Formula	Space group	Case	Functional	Result
Ba4Nb25O40	P2/m	wavelength: 633, thickness: 10	DFT (PBEsol)	least plasma energy over polarisations 1.46 eV; ratio of the second-greatest to the greatest of the three principal plasma energies 0.86; reflectance at 633 nm 39 %; plasmonic quality −ε1/ε2 at 633 nm 0.00; lightness L* 69; redness a* -4
alpha-Zr2O(PO4)2	-	-	r2SCAN meta-GGA	net moment 0.00 μB per atom
AgInAl4Te8	C2	(001) surface	r2SCAN meta-GGA	surface energy 0.38 J/m²
Li5Sr2Al5	P-6m2	spin-orbit: if heavy	linear response in r2SCAN	electron-phonon coupling λ 0.26